DFT results

C10H16ClN (P2_1) by HSE06 -> theoretical band gap 5.43 eV
CsMgPdF6 (Imma) by HSE06 -> theoretical band gap 2.75 eV
MgVO3 (Cmcm) by GW (G0W0 from r²SCAN) -> theoretical band gap 3.59 eV
spinel magnesium thiochromite by GW (G0W0 from r²SCAN) -> theoretical band gap 2.54 eV
Y4PtSeS2 (P2/m) by r²SCAN -> theoretical band gap 0.00 eV
C17H13BrClNO (P-1) by HSE06 -> theoretical band gap 3.53 eV
Ba7Cr(BO3)6 (P-1) by HSE06 -> theoretical band gap 1.85 eV
Ag5Bi (Cmmm) by r²SCAN -> theoretical band gap 0.00 eV